Relaxed structures from a DFT study of these cases:
- an Al vacancy with added 3 H near the interface of amorphous Al2O3 on amorphous InGaZnO4
- an Al vacancy near the interface of amorphous Al2O3 on amorphous InGaZnO4

They can include metastable forms and reference structures, such as a clean host or a free molecule. Learned potentials proposed many of the starting structures, and made any amorphous part.

A periodic cell (Al51Ga20H3In20O158Zn20, charge +2), relaxed in r2SCAN:
272
Lattice="11 0 0 0 11 0 0 0 25.6374" pbc="T T T"
O 0.281 9.931 0.239
O 7.592 9.508 0.255
Ga 8.245 3.741 0.39
O 5.653 7.166 0.54
In 2.547 3.97 0.564
Zn 6.944 0.273 0.733
Zn 3.57 0.565 0.716
Ga 5.683 5.318 1.104
O 8.942 5.333 1.076
In 3.57 7.542 1.087
O 1.405 7.736 1.112
In 9.431 9.119 1.108
O 5.932 3.264 1.202
In 10.946 6.155 1.191
O 3.833 5.409 1.335
O 9.073 2.651 1.646
O 3.361 9.817 1.587
O 3.124 2.226 1.665
Zn 10.973 2.89 1.707
O 0.409 0.968 1.778
Zn 1.487 9.668 1.843
O 0.93 4.48 2.178
O 5.787 0.322 2.331
O 9.687 7.531 2.527
O 8.811 10.597 2.537
Ga 5.81 2.136 2.601
O 6.412 5.605 2.856
Zn 8.456 5.819 2.955
O 4.371 7.732 3.071
Ga 10.392 0.306 3.158
Ga 2.887 2.047 3.467
O 0.431 9.725 3.488
In 4.317 9.912 3.483
Zn 8.876 2.858 3.568
O 1.126 6.723 3.664
O 7.168 2.081 3.854
O 4.629 2.722 3.914
Zn 5.029 4.737 4.002
Ga 1.365 4.885 3.98
Ga 10.794 7.963 3.96
O 2.946 0.382 4.18
O 9.384 4.567 4.227
O 1.626 3.018 4.319
Zn 2.947 7.131 4.271
In 6.101 7.383 4.304
In 7.459 10.96 4.262
O 10.105 1.468 4.547
O 6.074 9.451 4.476
O 3.236 5.199 4.575
O 7.997 6.949 4.99
Zn 1.63 10.179 5.025
O 3.019 8.855 5.105
Ga 5.782 2.462 5.53
O 6.228 4.276 5.526
Zn 0.161 2.911 5.641
O 8.842 10.122 5.609
O 10.741 8.137 5.744
O 0.877 4.916 5.896
In 8.343 5.04 5.942
O 6.718 0.99 6.058
O 5.091 6.836 6.091
In 2.83 4.107 6.407
O 4.188 2.401 6.581
In 8.769 8.272 6.642
In 9.838 0.535 6.711
Zn 0.364 6.563 6.731
O 0.914 10.774 6.729
In 3.97 8.35 6.909
Zn 2.809 0.945 7.017
O 1.553 2.547 7.133
O 9.773 2.64 7.07
Zn 5.697 5.401 7.329
O 4.228 10.448 7.288
O 9.47 6.306 7.35
O 1.848 7.683 7.58
O 7.49 4.461 7.763
O 7.061 8.857 7.77
Ga 0.895 9.282 7.846
In 6.433 10.891 7.772
O 4.035 4.55 8.096
O 8.48 0.454 8.383
O 10.179 8.951 8.428
In 8.094 2.612 8.52
Ga 4.394 2.727 8.558
O 6.077 1.968 8.672
In 0.29 3.089 8.719
Zn 8.547 5.596 8.972
O 4.254 8.376 9.014
O 3.32 1.204 9.055
O 5.992 6.108 9.209
Ga 3.917 10.275 9.191
O 2.001 9.786 9.327
O 10.955 1.157 9.443
O 9.536 3.941 9.611
Zn 2.348 7.687 9.559
In 6.359 8.158 9.591
O 5.673 10.527 9.874
Zn 1.661 0.578 9.997
O 1.732 3.905 9.973
Ga 10.017 7.984 10.01
Ga 4.703 5.276 10.202
O 8.392 7.097 10.195
In 9.365 0.268 10.39
O 4.517 3.407 10.441
O 0.541 7.032 10.363
Zn 6.021 1.452 10.612
O 7.981 1.851 10.652
O 3.244 6.412 10.716
Ga 2.857 3.049 11.249
O 9.873 9.437 11.214
In 1.29 5.407 11.416
O 2.174 1.411 11.639
In 9.274 3.193 11.601
O 6.046 8.377 11.688
O 5.463 5.836 11.932
Zn 7.427 6.433 11.926
Ga 4.375 7.507 11.907
O 3.487 9.289 11.853
O 5.135 1.179 12.293
O 0.094 3.841 12.277
Zn 5.253 10.198 12.268
O 10.092 1.159 12.449
O 2.732 4.308 12.618
O 8.254 4.748 12.598
Ga 0.919 1.157 12.917
Ga 9.953 8.896 12.97
O 8.487 7.714 13.154
Ga 2.332 8.981 13.266
Zn 4.323 5.051 13.381
H 9.853 5.746 13.445
O 0.603 8.091 13.379
O 3.436 7.247 13.47
O 7.599 2.116 13.633
Ga 5.76 2.079 13.72
O 1.458 10.624 13.776
O 10.702 5.643 13.915
Al 7.772 3.874 14.046
O 6.297 10.03 14.04
Al 0.09 3.87 14.085
O 5.882 3.971 14.139
Ga 7.214 8.437 14.227
O 0.948 2.322 14.294
O 9.574 10.023 14.372
In 9.209 1.085 14.565
O 9.457 3.322 14.718
Al 0.366 7 14.82
O 5.96 7.292 15.142
O 2.927 9.092 15.124
Al 3.492 7.372 15.289
O 5.283 1.369 15.398
O 4.079 5.62 15.426
O 7.642 4.962 15.536
O 1.876 6.534 15.492
Al 1.807 10.411 15.531
Al 6.196 10.822 15.623
O 3.035 3.288 15.841
Al 5.784 5.514 15.835
O 0.633 4.144 15.934
Al 9.735 9.12 15.941
O 10.257 7.514 15.955
O 7.969 8.717 16.013
O 7.823 0.346 16.119
Al 1.391 2.384 16.061
Al 2.431 4.934 16.055
O 2.273 0.885 16.31
O 0.337 9.879 16.412
Al 4.528 2.627 16.472
O 10.602 1.779 16.558
Al 9.79 3.409 16.552
O 8.717 5.064 16.577
O 5.519 9.59 16.742
Al 6.542 8.053 16.755
O 5.624 3.978 16.904
O 8.099 2.712 17.183
O 3.845 7.594 17.221
O 6.49 6.354 17.413
Al 7.27 4.195 17.458
Al 7.881 1.071 17.722
O 2.384 5.202 17.829
Al 4.154 9.235 17.776
O 2.701 10.092 17.819
O 4.234 1.815 17.986
O 1.533 2.551 18.072
Al 0.935 9.564 18.057
Al 2.597 0.948 18.187
O 10.256 3.493 18.413
Al 2.718 6.834 18.35
Al 10.863 1.73 18.53
O 1.331 7.892 18.503
O 6.465 0.466 18.619
Al 1.08 4.27 18.626
O 7.077 8.452 18.625
H 8.036 8.627 18.558
O 9.286 0.793 18.744
O 10.105 9.037 18.678
O 10.888 5.711 18.789
O 0.814 0.169 18.857
O 7.687 4.734 19.094
Al 7.131 6.513 19.07
Al 10.743 7.411 19.233
Al 9.471 4.811 19.386
Al 5.069 1.443 19.511
O 4.686 9.203 19.537
O 8.826 6.857 19.712
Al 9.508 10.354 19.717
Al 6.375 9.988 19.819
O 3.292 0.772 19.967
O 3.441 6.712 19.972
O 5.914 6.237 20.294
O 0.421 1.936 20.428
O 1.73 4.333 20.368
O 5.969 2.796 20.454
O 7.993 10.174 20.516
Al 0.981 0.219 20.73
H 8.829 7.075 20.655
Al 4.882 7.693 20.771
O 1.983 9.693 20.823
O 5.567 0.307 20.884
Al 5.945 4.548 20.977
O 0.098 7.369 20.974
Al 3.7 10.308 21.021
O 9.784 4.592 21.059
Al 2.878 5.489 21.102
O 10.435 10.409 21.143
O 6.294 8.676 21.384
Al 1.248 3 21.498
O 4.258 4.521 21.677
Al 1.588 8.185 21.79
Al 6.582 1.635 21.857
Al 0.095 5.74 21.928
O 3.683 8.418 21.945
O 1.857 6.362 22.233
Al 7.583 9.613 22.156
O 8.226 2.346 22.291
O 7.133 4.866 22.315
O 1.013 0.469 22.542
O 2.651 2.446 22.503
Al 8.798 4.181 22.485
O 0.527 4.041 22.711
O 3.86 10.941 22.787
Al 10.601 10.277 22.919
O 6.952 0.096 23
Al 4.068 3.337 22.992
O 9.048 9.082 23.002
O 5.575 2.419 23.125
O 9.726 5.984 23.069
Al 2.464 0.856 23.339
O 5.02 6.511 23.337
O 0.729 8.857 23.278
Al 4.152 7.976 23.602
Al 6.53 5.811 23.73
Al 9.26 7.486 23.819
Al 5.334 10.863 23.783
Al 8.722 1.751 23.912
O 10.003 0.553 24.203
O 9.322 3.558 24.206
O 7.555 7.193 24.205
O 5.387 9.148 24.237
Al 0.105 3.937 24.393
O 4.034 3.485 24.735
O 2.836 8.075 24.728
O 2.154 0.556 25
Al 5.717 2.69 25.047
Al 1.047 8.405 25.025
O 6.634 4.618 25.063
O 5.202 0.855 25.245
O 7.504 1.981 25.191
O 0.984 5.182 25.232
Al 6.572 8.272 25.226
O 10.261 7.682 25.256
O 0.577 2.585 25.391
Al 0.455 0.76 25.558

A periodic cell (Al51Ga20H3In20O158Zn20), relaxed in r2SCAN:
272
Lattice="11 0 0 0 11 0 0 0 25.6374" pbc="T T T"
O 7.591 9.484 0.234
O 0.282 9.911 0.249
Ga 8.287 3.734 0.341
In 2.569 3.937 0.521
Zn 6.924 0.244 0.681
Zn 3.562 0.524 0.687
O 5.708 7.177 0.654
Ga 5.694 5.293 1.098
O 8.974 5.309 1.099
In 3.579 7.507 1.091
O 1.393 7.712 1.132
In 9.421 9.086 1.089
O 5.864 3.213 1.189
In 10.956 6.131 1.183
O 3.84 5.381 1.318
O 3.087 2.184 1.642
O 9.065 2.635 1.629
O 3.356 9.785 1.583
Zn 10.968 2.867 1.668
O 0.399 0.948 1.766
Zn 1.481 9.637 1.851
O 0.931 4.439 2.178
O 5.793 0.268 2.315
O 9.664 7.512 2.534
O 8.82 10.554 2.54
Ga 5.811 2.085 2.583
O 6.402 5.537 2.874
Zn 8.454 5.783 2.966
Ga 10.396 0.277 3.149
O 4.335 7.685 3.091
Ga 2.861 1.993 3.441
Zn 8.859 2.819 3.546
O 0.426 9.693 3.503
In 4.312 9.864 3.475
O 1.088 6.68 3.674
O 7.163 2.025 3.842
O 4.609 2.651 3.896
Zn 5.007 4.669 3.998
Ga 1.341 4.837 3.971
Ga 10.768 7.935 3.965
O 2.917 0.319 4.137
In 7.452 10.901 4.236
O 9.349 4.513 4.252
Zn 2.908 7.084 4.272
In 6.068 7.316 4.312
O 1.634 2.965 4.352
O 10.095 1.425 4.547
O 6.069 9.387 4.454
O 3.21 5.15 4.556
O 7.963 6.882 5.004
Zn 1.626 10.142 5.042
O 2.991 8.8 5.12
Ga 5.722 2.381 5.526
O 6.183 4.189 5.535
Zn 0.111 2.877 5.65
O 8.812 10.069 5.621
O 10.696 8.071 5.754
O 0.836 4.858 5.878
O 6.647 0.895 6.021
In 8.285 4.971 5.962
O 5.065 6.773 6.109
In 2.78 4.001 6.361
O 4.125 2.29 6.564
In 9.815 0.486 6.719
Zn 0.312 6.489 6.739
In 8.735 8.207 6.654
O 0.884 10.699 6.748
In 3.91 8.262 6.929
Zn 2.746 0.871 7.079
O 9.713 2.594 7.067
O 1.485 2.488 7.166
O 4.162 10.359 7.316
Zn 5.632 5.338 7.374
O 9.427 6.233 7.375
O 1.786 7.61 7.601
In 6.389 10.793 7.735
O 7.425 4.414 7.787
O 7.015 8.756 7.759
Ga 0.849 9.217 7.889
O 3.961 4.468 8.028
O 8.436 0.386 8.362
In 8.043 2.544 8.521
Ga 4.351 2.681 8.546
O 10.134 8.892 8.479
O 6.027 1.895 8.643
In 0.23 3.051 8.764
Zn 8.503 5.521 9.018
O 4.191 8.27 9.028
O 3.299 1.137 9.08
Ga 3.871 10.164 9.23
O 5.919 6.025 9.271
O 10.928 1.074 9.41
O 1.951 9.717 9.36
O 9.444 3.84 9.63
Zn 2.271 7.539 9.576
In 6.307 8.084 9.602
O 5.672 10.398 9.805
Zn 1.632 0.519 10.024
O 1.615 3.941 10.02
Ga 9.964 7.913 10.067
O 8.325 7.044 10.221
Ga 4.676 5.237 10.345
In 9.352 0.189 10.386
O 4.464 3.37 10.413
O 0.476 6.956 10.408
Zn 5.985 1.308 10.541
O 7.927 1.717 10.639
O 3.191 6.36 10.784
Ga 2.787 3.053 11.2
O 9.727 9.357 11.266
O 2.127 1.415 11.63
In 1.133 5.356 11.623
In 9.125 3.075 11.654
O 6.016 8.287 11.724
O 3.513 9.317 11.798
Zn 7.393 6.444 12.01
Ga 4.29 7.453 11.964
O 5.376 5.809 12.057
O 5.22 0.999 12.246
O 10.948 3.631 12.305
Zn 5.318 10.077 12.301
O 10.065 0.983 12.474
O 8.057 4.656 12.459
O 2.71 4.219 12.615
Ga 0.862 1.253 12.918
Ga 9.864 8.98 13.061
O 8.424 7.73 13.334
Ga 2.386 9.146 13.263
Zn 4.319 4.811 13.442
O 0.585 8.315 13.403
O 3.294 7.379 13.505
O 0.341 5.654 13.637
Ga 5.884 1.866 13.662
O 7.75 2.104 13.683
O 1.544 10.764 13.805
O 5.781 3.662 13.984
Al 7.628 3.934 14.009
Al 10.982 3.982 14.1
O 6.358 10.125 14.141
O 0.724 2.345 14.365
Ga 7.188 8.524 14.412
Al 0.633 7.025 14.592
O 9.553 10.005 14.558
In 9.333 1.142 14.721
O 9.336 3.689 14.86
H 7.976 6.094 14.912
O 7.285 5.426 15.005
O 3.081 9.25 15.117
O 4.101 5.7 15.344
Al 3.626 7.525 15.315
O 5.301 1.391 15.399
O 5.772 7.581 15.361
Al 1.905 10.489 15.548
O 1.944 6.752 15.687
Al 6.219 10.92 15.738
O 3.034 3.379 15.776
Al 5.756 5.776 15.943
O 10.39 7.376 15.916
O 0.637 4.252 15.98
Al 2.444 5.037 16.049
Al 1.36 2.497 16.074
O 7.861 0.413 16.22
O 8.059 8.589 16.158
Al 9.78 9.137 16.153
O 2.243 0.998 16.299
Al 4.585 2.759 16.369
O 0.453 9.803 16.37
O 10.511 1.869 16.565
Al 9.758 3.537 16.682
H 10.98 7.141 16.659
O 5.696 4.128 16.784
H 9.109 5.997 16.817
O 5.548 9.739 16.859
Al 6.568 8.203 17.021
O 8.939 5.137 17.221
O 8.042 2.893 17.298
O 3.902 7.667 17.293
O 6.629 6.37 17.474
Al 7.221 4.422 17.641
Al 7.895 1.217 17.792
O 2.478 5.22 17.825
O 2.74 10.197 17.767
O 4.291 1.965 17.915
Al 4.176 9.31 17.852
Al 2.647 1.075 18.138
O 1.538 2.602 18.051
Al 1.002 9.639 18.058
Al 2.696 6.879 18.341
O 10.319 3.538 18.515
O 1.314 7.962 18.48
O 10.126 9.124 18.485
O 6.485 0.561 18.641
Al 10.875 1.803 18.632
Al 1.139 4.313 18.657
O 0.842 0.224 18.843
O 9.3 0.856 18.791
O 0.095 5.78 18.833
O 6.822 8.509 18.764
Al 7.215 6.785 19.217
Al 9.46 5.046 19.267
Al 10.674 7.466 19.288
O 7.486 4.763 19.372
O 8.952 6.839 19.386
Al 5.116 1.54 19.462
O 4.571 9.341 19.637
Al 9.466 10.329 19.652
Al 6.388 9.991 19.802
O 3.338 0.922 19.887
O 3.42 6.761 19.951
O 1.849 4.281 20.358
O 5.925 6.394 20.378
O 0.448 1.935 20.451
O 5.989 2.817 20.457
O 7.992 10.214 20.534
Al 0.972 0.212 20.719
Al 6.145 4.629 20.819
Al 4.838 7.783 20.761
O 2.078 9.77 20.842
O 5.561 0.368 20.872
Al 3.763 10.503 20.938
O 9.804 4.708 20.973
O 0.148 7.476 20.992
Al 2.944 5.494 21.083
O 10.455 10.348 21.071
Al 1.293 3.012 21.491
O 6.206 8.788 21.47
O 4.364 4.574 21.64
Al 6.596 1.668 21.827
Al 1.682 8.19 21.792
Al 0.078 5.79 21.857
O 3.615 8.245 22.025
O 1.837 6.294 22.199
Al 7.59 9.627 22.152
O 8.266 2.347 22.258
O 7.195 4.867 22.315
Al 8.877 4.202 22.415
O 0.997 0.474 22.531
O 2.69 2.46 22.503
O 0.456 3.989 22.669
O 3.865 10.938 22.756
Al 4.135 3.378 22.934
Al 10.608 10.245 22.875
O 6.973 0.11 23.011
O 9.061 9.082 22.995
O 5.612 2.421 23.128
O 9.784 5.959 23.098
Al 2.465 0.857 23.315
O 0.769 8.865 23.281
O 5.025 6.428 23.597
Al 6.581 5.76 23.732
Al 4.15 7.899 23.653
Al 5.341 10.824 23.747
Al 9.275 7.473 23.786
Al 8.711 1.729 23.881
O 10 0.53 24.187
O 9.316 3.545 24.212
O 7.579 7.17 24.208
O 5.366 9.12 24.261
Al 0.102 3.926 24.361
O 4.053 3.475 24.699
O 2.83 8.044 24.771
O 2.148 0.532 24.974
Al 5.713 2.65 25.03
Al 1.046 8.393 25.025
O 6.69 4.599 25.107
O 5.191 0.816 25.219
O 7.503 1.95 25.182
O 0.998 5.147 25.228
O 10.268 7.668 25.243
Al 6.567 8.228 25.223
O 0.574 2.565 25.368
Al 0.445 0.736 25.527

A periodic cell (Al51Ga20H3In20O158Zn20), relaxed in r2SCAN:
272
Lattice="11 0 0 0 11 0 0 0 25.6374" pbc="T T T"
O 7.576 9.493 0.199
O 0.271 9.916 0.22
Ga 8.283 3.76 0.318
In 2.552 3.94 0.501
O 5.685 7.184 0.633
Zn 6.953 0.262 0.691
Zn 3.546 0.532 0.669
In 9.407 9.094 1.046
Ga 5.671 5.298 1.079
O 8.951 5.334 1.097
In 3.556 7.511 1.075
O 1.374 7.723 1.123
O 5.826 3.221 1.17
In 10.938 6.143 1.188
O 3.817 5.386 1.295
O 3.057 2.188 1.628
O 9.068 2.654 1.592
Zn 10.968 2.873 1.644
O 3.333 9.798 1.566
O 0.385 0.952 1.734
Zn 1.456 9.652 1.837
O 0.917 4.447 2.164
O 5.794 0.275 2.324
O 8.772 10.606 2.438
O 9.623 7.545 2.512
Ga 5.778 2.104 2.568
O 6.359 5.539 2.856
Zn 8.414 5.824 2.961
Ga 10.346 0.289 3.092
O 4.271 7.68 3.075
Ga 2.809 1.999 3.425
Zn 8.833 2.859 3.499
O 0.376 9.714 3.479
In 4.247 9.86 3.474
O 1.014 6.688 3.658
O 7.149 2.063 3.798
O 4.56 2.653 3.876
Zn 4.95 4.674 3.964
Ga 1.297 4.845 3.962
Ga 10.714 7.966 3.952
O 2.856 0.321 4.109
In 7.357 10.908 4.122
O 9.333 4.535 4.234
Zn 2.839 7.087 4.246
O 1.593 2.975 4.349
In 5.993 7.305 4.301
O 6.005 9.371 4.431
O 10.079 1.451 4.486
O 3.162 5.159 4.538
O 7.906 6.871 4.942
Zn 1.57 10.163 5.04
O 2.917 8.801 5.096
Ga 5.64 2.397 5.51
O 6.12 4.197 5.51
O 8.758 10.052 5.452
Zn 0.073 2.933 5.65
O 10.633 8.102 5.745
O 6.517 0.864 5.907
O 0.806 4.887 5.872
In 8.232 4.966 5.927
O 4.994 6.784 6.104
In 2.739 4.013 6.361
In 9.748 0.515 6.507
O 4.067 2.29 6.571
In 8.652 8.22 6.568
Zn 0.249 6.512 6.726
O 0.798 10.71 6.733
In 3.806 8.26 6.918
O 9.664 2.606 7.011
Zn 2.67 0.89 7.117
O 1.432 2.507 7.17
O 9.36 6.267 7.324
O 4.049 10.361 7.305
Zn 5.58 5.349 7.367
O 1.687 7.644 7.607
In 6.268 10.782 7.621
O 7.38 4.414 7.749
O 6.957 8.756 7.674
Ga 0.769 9.259 7.92
O 3.918 4.471 8.016
O 8.35 0.381 8.116
In 8.013 2.533 8.46
O 6.004 1.886 8.615
Ga 4.321 2.68 8.561
O 10.062 8.993 8.591
In 0.18 3.02 8.786
Zn 8.471 5.527 8.967
O 4.123 8.266 9.002
O 3.253 1.132 9.112
O 5.872 6.026 9.256
Ga 3.826 10.162 9.251
O 10.877 1.058 9.424
O 1.9 9.712 9.381
In 6.251 8.097 9.536
O 9.373 3.832 9.593
Zn 2.213 7.535 9.582
O 5.676 10.362 9.69
O 1.576 3.872 10.05
In 9.277 10.907 9.963
Zn 1.563 0.488 10.074
O 8.292 7.054 10.143
Ga 9.945 7.891 10.172
Ga 4.628 5.238 10.341
O 4.42 3.38 10.384
O 0.439 6.889 10.393
Zn 6.048 1.217 10.497
O 8.036 1.543 10.544
O 3.15 6.362 10.78
Ga 2.788 2.973 11.216
O 9.708 9.377 11.267
In 8.972 3.063 11.612
In 1.127 5.288 11.614
O 2.021 1.386 11.662
O 6.024 8.24 11.652
O 3.58 9.341 11.797
Zn 7.37 6.5 11.879
Ga 4.292 7.446 11.95
O 5.199 1.066 12.143
O 5.331 5.78 12.054
O 10.799 3.546 12.317
O 8.018 4.724 12.408
Zn 5.388 10.073 12.41
O 2.717 4.167 12.605
O 10.213 0.409 12.947
Ga 0.921 1.159 13.085
O 8.587 7.841 13.226
Ga 9.945 9.403 13.154
Ga 2.476 9.177 13.295
Zn 4.386 4.647 13.409
O 3.281 7.398 13.486
O 0.611 8.464 13.457
Ga 6.034 1.669 13.65
O 7.908 2.155 13.569
O 0.398 5.642 13.615
O 1.835 10.816 13.931
O 5.854 3.544 13.978
Al 7.633 4.027 14
O 6.397 10.573 14.007
Al 10.927 3.984 14.079
O 0.779 2.421 14.377
Al 0.66 7.071 14.53
Ga 7.514 7.373 14.544
In 9.291 1.064 14.826
O 9.315 3.772 14.897
O 7.254 5.57 14.932
O 9.566 9.901 14.959
O 3.295 9.243 15.16
O 4.106 5.679 15.323
Al 3.676 7.497 15.279
O 5.772 7.564 15.362
O 5.269 1.437 15.455
H 8.183 9.312 15.62
O 1.968 6.784 15.658
Al 2.151 10.478 15.652
Al 6.154 10.943 15.683
O 3.025 3.41 15.807
Al 5.752 5.711 15.933
O 10.424 7.273 15.932
O 0.62 4.28 16.049
Al 2.438 5.068 16.039
Al 1.372 2.528 16.084
O 8.074 8.47 16.168
O 7.79 0.387 16.257
O 2.27 1.042 16.361
Al 4.573 2.772 16.382
Al 10.099 9.019 16.416
O 0.74 9.678 16.421
O 10.515 1.877 16.572
H 10.892 6.759 16.619
Al 9.759 3.552 16.68
H 8.975 5.936 16.711
O 5.703 4.121 16.802
O 5.576 9.746 16.831
Al 6.464 8.179 17.001
O 8.901 5.128 17.228
O 8.037 2.868 17.321
O 3.975 7.672 17.339
O 6.628 6.371 17.469
Al 7.217 4.39 17.663
Al 7.858 1.2 17.809
O 2.491 5.252 17.825
O 2.868 10.27 17.793
Al 4.253 9.319 17.88
O 4.296 2.044 17.974
O 1.531 2.626 18.081
Al 1.205 9.653 18.12
Al 2.682 1.154 18.173
Al 2.757 6.887 18.368
O 10.126 9.104 18.356
O 10.304 3.55 18.52
Al 10.867 1.812 18.616
Al 1.128 4.342 18.616
O 1.389 7.986 18.586
O 6.461 0.552 18.674
O 0.075 5.807 18.741
O 6.797 8.519 18.737
O 0.857 0.222 18.838
O 9.3 0.834 18.764
Al 9.451 5.067 19.246
Al 7.217 6.799 19.2
Al 10.701 7.458 19.271
O 7.492 4.773 19.379
O 8.957 6.873 19.377
Al 5.12 1.557 19.493
Al 9.479 10.308 19.606
O 4.586 9.349 19.666
Al 6.392 9.995 19.815
O 3.341 0.946 19.925
O 3.457 6.753 19.981
O 1.81 4.319 20.347
O 0.427 1.931 20.446
O 5.949 6.407 20.387
O 6.009 2.827 20.468
O 8.015 10.187 20.513
Al 0.972 0.217 20.707
Al 6.155 4.64 20.819
Al 4.856 7.783 20.786
O 2.083 9.776 20.816
O 5.572 0.376 20.901
O 9.811 4.735 20.952
O 0.155 7.464 20.976
O 10.473 10.304 21.024
Al 3.769 10.507 20.954
Al 2.943 5.49 21.089
Al 1.271 3.028 21.466
O 6.221 8.796 21.48
O 4.363 4.564 21.631
Al 6.606 1.679 21.832
Al 1.689 8.193 21.779
Al 0.085 5.793 21.853
O 3.615 8.278 22.023
Al 7.604 9.637 22.147
O 8.274 2.358 22.249
O 1.844 6.303 22.205
O 7.2 4.87 22.314
Al 8.887 4.217 22.4
O 0.987 0.463 22.513
O 2.667 2.47 22.484
O 0.438 3.996 22.656
Al 10.608 10.235 22.849
O 3.86 10.954 22.762
Al 4.126 3.367 22.919
O 6.993 0.118 23.016
O 9.072 9.084 22.982
O 5.604 2.414 23.127
O 9.781 5.961 23.087
Al 2.45 0.867 23.3
O 0.77 8.862 23.261
O 5.022 6.446 23.559
Al 4.141 7.913 23.648
Al 6.574 5.769 23.72
Al 5.346 10.839 23.745
Al 9.268 7.473 23.773
Al 8.703 1.734 23.874
O 9.995 0.536 24.165
O 9.308 3.558 24.206
O 7.57 7.179 24.195
O 5.352 9.133 24.251
Al 0.091 3.94 24.351
O 4.038 3.474 24.681
O 2.817 8.043 24.76
O 2.136 0.539 24.956
Al 5.7 2.65 25.025
Al 1.035 8.394 25.01
O 6.677 4.612 25.098
O 5.19 0.82 25.224
O 7.495 1.963 25.174
O 0.979 5.161 25.221
O 10.261 7.669 25.224
Al 6.551 8.236 25.207
O 0.574 2.573 25.343
Al 0.432 0.742 25.501
